According to AM05, In2Hf2O7 in C2/m has a conduction-band effective mass of 0.48 mₑ.

At the HSE06@PBE level, the (11-20) surface of In2PAs in P3m1 (6.3 Å film) shows a CBM depth below vacuum of 4.0 eV.